1. orthorhombic HfSi in Pnma, no. 62, (201)-oriented surface, outer planes as cut: Si/HfSi/Hf/Hf at depths of 0.0/0.6/1.2/1.4 Å, axes: 6.9 × 3.8 × 5.2 Å: rev-vdW-DF2 (remark: not checked against measurements) surface energy 2.45 J/m^2
2. amorphous oxide with a metal composition of In:Ga:Zn = 1:3:6, O atom (bonded to 2 In and 2 Zn; 2.84 Å from the defect) at an O vacancy holding one H (charge +1; as H on metal; the missing O was bonded to 1 In and 2 Zn; nearest metals Zn at 1.9 Å, In at 2.1 Å, Zn at 2.4 Å, Zn at 3.0 Å and Zn at 3.0 Å): LAK on r2SCAN geometries (remark: such values missed their lab check; a learned potential made the glass) nuclear quadrupole coupling constant C_Q of ¹⁷O -2.87 MHz
3. bare copper(111), (cyclopentadienyl)tris(dimethylamido)hafnium adsorbed on a full inhibitor layer of methanesulfonic acid (bound by MeSO3H → CH3SO3* + ½ H2; 5.4 per nm²), less one molecule per cell,, 1.48 nm² cell: transition-state theory on rev-vdW-DF2//r2SCAN+rVV10 (remark: not checked against measurements; the reference layer relaxed to a lower form; with estimated vibrations) log10[k$_{des}$,mol (s⁻¹)] at 150 °C 11.8
4. ZnO in the P63mc structure containing 8.8×10²⁰ antimony impurities per cubic centimeter on 2.08% of the zinc lattice positions, periodic array of neutral dopants, at the undoped r2SCAN lattice, site symmetry 3m, no spin-orbit coupling: r²SCAN (remark: not checked against measurements; another form is close in energy, and other methods may prefer it) electron Fermi energy (E$_{F}$ − E$_{c}$) from the unperturbed host band structure at the same carrier concentration 1.060 eV, D(E$_{F}$) for rigid bands of the pure host at matched electron density 1.7e+21 per eV per cm³
5. amorphous oxide with a metal composition of In:Ga:Zn = 2:1:1, O atom (bonded to 1 In and 2 Ga; 4.00 Å from the defect) at an O vacancy holding two H (charge 0; as two H on metals; the missing O was bonded to 3 In and 1 Zn; nearest metals In at 2.0 Å, In at 2.2 Å, In at 2.3 Å, Zn at 3.1 Å and Ga at 3.6 Å): HSE06 on r2SCAN geometries (remark: such values missed their lab check; a learned potential made the glass) nuclear quadrupole coupling constant C_Q of ¹⁷O 5.97 MHz
6. SiO2 on Si0.75Ge0.25(001) strained to Si, Si dangling bond (backed by two Si and one Ge, a model of the Pb1 centre) with added OH near the interface, 1.0 Å into the Si0.75Ge0.25 from interface 1: HSE (remark: one site in one model; shallow levels aren't counted; a lower structure may be missing) stable charge state across the Si$_{0.75}$Ge$_{0.25}$ band gap 0.00 e
7. initially bare Si0.5Ge0.5(100), with buckled dimers (p(2×2)), after adsorbing 6.5 HF per nm², removal of one surface atom as SiF3(g), 1.23 nm² cell: RPBE//r2SCAN+rVV10 (remark: not checked against measurements; a rebuilt layer, which a real surface needn't reach; an upper bound; one random arrangement of the alloy) lowest-energy removal cost among the sites examined, any ligands taken off the surface 1.92 eV
8. AlH$_{3}$Cl(ads) → AlH$_{3}$(ads) + Cl(ads) on the W(110) surface: harmonic transition-state theory on rev-vdW-DF2 (remark: this method missed its lab check on barriers) log10 of the forward rate coefficient in s⁻¹ at 200 °C 8.3, log10 of the forward rate coefficient in s⁻¹ at 300 °C 9.1, log10 of the forward rate coefficient in s⁻¹ at 400 °C 9.7, log10 of the backward rate constant in site⁻¹ s⁻¹ at 300 °C and unit coverages 8.8
9. gas-phase ion-pair formation e⁻ + AlMe2(vinyl) → AlMe2⁺ + C2H3⁻ + e⁻: PBE0-D3(BJ)//ωB97X-D3(BJ) (remark: not checked against measurements) thermochemical threshold at 0 K 9.42 eV
10. cubic WN in Pm$\bar{3}$m, no. 221, neutral N vacancy, removed N referred to the pure element: r²SCAN (remark: not checked against measurements) E$_{form}$ 3.07 eV
11. otherwise H-covered Si0.25Ge0.75(001)-2×1, reaction Cl* + H* → HCl(g) (recombinative desorption) at the two atoms of one dimer (Si-Cl and Si-H), 2.51 nm² cell: HSE06-D3(BJ)//r2SCAN+rVV10 with a ωB97M-V cluster correction (remark: not checked against measurements; one random arrangement of the alloy) reaction energy to the separated products 3.09 eV, energy change of reaction up to the adsorbed products 2.86 eV, energy required to desorb the gaseous product 0.23 eV
12. glassy Al$_{2}$O$_{3}$, one N2 molecule, at one cell's bottleneck, in a ring of 5 Al and 5 O atoms, centred 1.66 Å from the nearest atom of the undisturbed glass, closest contact N to Al 2.02 Å, at the transition state: r2SCAN+rVV10 (remark: a learned potential made the glass; bonds of the glass change; for the intact gas, which may also react with the glass; the gas is partly an ion, which semilocal DFT favours; a lower path may be missing) maximum guest harmonic frequency in the frozen-host approximation 2170 cm^-1, rigid-host harmonic frequency ω of guest mode 2 (in descending order of frequency) 540 cm^-1, harmonic vibrational frequency of the guest's 3rd highest mode with the glass atoms frozen 470 cm^-1, harmonic vibrational frequency of the guest's 4th highest mode with the glass atoms frozen 380 cm^-1, harmonic vibrational frequency of the guest's 5th highest mode with the glass atoms frozen 370 cm^-1
13. bare bixbyite In2O3(111), reaction In(CF3COO)3* + 3 H* (on O) → In vacancy holding 3 H + In(CF3COO)3(g) at a top In atom (originally bonded to 5 O), 1.78 nm² cell: ωB97M-V//r2SCAN+rVV10 (remark: not checked against measurements; a state may be metastable) etch product desorption energy 4.99 eV
14. amorphous In-Ga-Zn oxide (In:Ga:Zn = 2:1:3), Zn atom (bonded to 4 O; 2.11 Å from the defect) at an O vacancy (charge +2; the missing O was bonded to 1 In, 1 Ga and 2 Zn; nearest metals Zn at 2.1 Å, Zn at 2.2 Å, In at 2.4 Å, Ga at 2.5 Å and In at 3.0 Å): r²SCAN (remark: such values missed their lab check; a learned potential made the glass) ⁶⁷Zn quadrupole coupling constant (C_Q) 21.4 MHz, quadrupolar asymmetry parameter η$_{Q}$ 0.76
15. reaction Rh(CH2CHCHCH2)(Cp)* + O* → Rh(CH2CHCCH2)(Cp)* + OH* on Rh(111): rev-vdW-DF2 (remark: this method puts whole depositions too far uphill) reaction energy relative to isolated adsorbed species, without coadsorbate interactions -0.34 eV
16. gaseous W(CO)5(CNMe), CNMe: methyl isocyanide: PBE0-D3(BJ) shortest W-C bond in the coordination sphere of the central atom 2.026 angstrom, largest W-C separation between central W and a ligand C 2.102 angstrom, central W atomic charge from intrinsic atomic orbitals 0.21 e, central-atom W charge from Bader charge analysis 1.55 e